DFT results

At the ωB97X-D3(BJ) level, the gas-phase conversion of Ti(CH3)Cl3 to Ti(SiCl3)Cl3 via silylation by Si2Cl6 with release of SiCl3CH3 shows a d(Ti–Si) of the new bond in the first product of 2.50 angstrom, a Mayer bond order between the newly bonded Ti and Si atoms in the first product of 0.92, a Hirshfeld charge of Ti in the first product of 0.35 e, a length of the new silicon–carbon bond in the second reaction product of 1.84 angstrom, a Mayer bond index for the Si-C bond formed in the second product of 1.18 and a Hirshfeld (stockholder) charge on the second product's Si atom of 0.36 e.